ferroelectric orthorhombic hafnium oxide, (Si_Hf + v_O) complex, charge +1, spin 1/2, on the O site with 4 Hf at a mean 2.18 Å, about C1 symmetry, nucleus: O with 4 Hf at 2.12 to 2.32 Å, 4.11 Å from the atom with the most spin
functional: HSE06 hybrid DFT
remark: the electron may be partly the host's own; the sign means little, as η is near 1
e²qQ/h for ¹⁷O: -1.17 MHz
asymmetry parameter of the electric-field-gradient (EFG) tensor: 0.93